Calculated properties

Crystal	Space group	System	Functional	Remark	E_f [eV atom⁻¹]
Cs5NaSe3	P-62m	-	DFT-PBEsol	doubtful: it includes the strain energy of another functional's geometry	-0.95
Ga2AlP3	Cmc2_1	Cmc21 site ordering, fraction of unlike pairs = 33%	DFT-r2SCAN	doubtful: it includes the strain energy of another functional's geometry	-0.58
ReVS2Se2	P-6m2	-	PBE+D3(BJ)	-	-0.54
GaNb2AsS4	P-3m1	-	PET-OMat-S (machine-learned potential)	-	-0.71
Fe2CoMn	P4/mmm	-	PET-OMat-S (machine-learned potential)	-	0.04
TiTaNbC3	P3m1	-	vdW-DF	doubtful: it includes the strain energy of another functional's geometry	-0.82
BaSrHf2O6	P4/mmm	-	MS2	doubtful: it includes the strain energy of another functional's geometry	-3.56
Ga4As3	R-3m	-	PET-OMat-S (machine-learned potential)	-	-0.01
Sn4SiGeAs8	Pm	-	DFT-r2SCAN	-	0.14
Y2ScInN4	Cccm	-	PET-OMat-S+D3(BJ) (machine-learned potential)	-	-1.42
HfGeO4	Cmmm	-	DFT-PBEsol	-	-2.56
Mo2Ag2Cu	I4mm	-	DFT-PBE	-	0.40